Calculated properties

r²SCAN gives the (100) surface of SrMoO4 (space group Cmcm) (3.8 Å film) a surface energy of 0.34 J/m2. PBEsol predicts that the (100) surface of AlGaAs2 (space group #44) (5.6-Å-thick slab) has a surface energy of 0.51 J/m2.